DFT results

Compound	Symmetry	System	Theory	Remark	Substitutional energy [eV]
tetradymite-type Bi₂Te₂Se	R3̄m, rhombohedral	I substituting for Se, 1 of 7 replaced	DFT-LDA	doubtful	0.02